Simulation summary

crystal & symmetry & case & theory & remark & result \\
\hline
organosilicate glass (SiCOH) with CH3/Si = 1 (Si$_{22}$C$_{22}$O$_{33}$H$_{66}$ model) & - & one CO molecule, at the minimum-energy site of one simulation cell, centre 1 Å from the closest atom of the guest-free glass, closest contact O···H = 2.65 Å & r2SCAN+rVV10 & not checked against measurements; the glass is a bond-switching model & E$_{sol}$ (vs. free gas, < 0 if bound) -0.26 eV; E$_{sol}$(with ZPE) − E$_{sol}$(without ZPE) 0.03 eV \\
Al-Sc compound Al$_{3}$Sc & Pm-3m & randomly placed Al vacancies, c = 12.0/100 per lattice site, or 16% relative to Al sites only & PBEsol & - & typical d$_{NN}$(Sc–Sc) 3.98 angstrom; typical nearest-neighbor distance from Sc to Al 2.84 angstrom; typical d$_{NN}$(Al–Al) 2.82 angstrom \\
reaction RhO$_{2}$(g) + e⁻ → RhO⁺(g) + O(g) + 2e⁻ & - & - & PBE0-D3(BJ)//ωB97X-D3(BJ) & not checked against measurements & thermodynamic threshold energy at 0 K 12.66 eV \\
regular network O atom close to the interface of amorphous Al$_{2}$O$_{3}$ on amorphous InGaZn$_{4}$O$_{7}$ & - & 0.1 Å into the amorphous Al2O3 from interface 1, total charge +1, reaction: O-H → H on another O, sought towards the channel's middle & r2SCAN & one path at one site in one model; not checked against measurements & barrier for the forward reaction 0.26 eV; reverse activation energy 0.35 eV; ΔE$_{rxn}$ -0.09 eV \\
lone yttrium atom on a free-standing one-layer 1H-TaS$_{2}$ membrane with one vacant S column (two S atoms missing) & - & - & RPBE on rev-vdW-DF2 geometries & not checked against measurements & trans-sheet penetration energy barrier measured from the as-landed position 2.49 eV \\
ceria (CeO$_{2}$) & Fm-3m & Zn atom occupying a Ce lattice site & r2SCAN with HSE06 band edges & - & zero-phonon line energy E$_{ZPL}$ for capture of an electron by the defect with charge +1 2.40 eV; relaxation energy E$_{rel}$ (electron capture, initial charge +1) 0.82 eV; avg. phonon energy (e⁻ capture at q = +1) 74 meV; Huang–Rhys factor S (lower bound, electron capture, q = +1) 11.0; classical barrier height E$_{b}$ for radiationless electron capture at defect charge +1 0.77 eV; full width at half maximum of the emission band at room temperature for electron capture at charge +1 0.61 eV \\
[Fe(C$_{3}$H$_{4}$N$_{2}$)(H$_{2}$O)$_{5}$]²⁺(aq) & - & octahedral, quintet, ligand bound by 1 ring N, protonated at ring N; ligand, in any protonation state: imidazole & ωB97M-V/SMD//B3LYP-D4 with 12 explicit outer waters & - & sum of IAO charges on the outer-shell water molecules 0.61 e \\
Mo-on-Mo(110) thermal ALD (precursor: Mo(C3H5)(C5H5)(CO)2, first co-reactant: O$_{2}$, second co-reactant: NH$_{3}$) & - & doses: 10 Pa for 2 s then 100 Pa for 10 s then 100 Pa for 10 s, with 5 s purges & a mean-field microkinetic model on rev-vdW-DF2 (worse than guessing on published processes) & this model missed its lab check; the precursor already loosens a ligand as it lands; the model has no sink for the precursor's carbon, so any that stays limits growth; saturation is unsure, as dense layers rebuild the surface; no growth of Mo, with solid MoO2 favoured; that may be false, as this functional puts deposition too far uphill & net areal density of Mo atoms added per cycle at 100 °C 0.00 atoms/nm² \\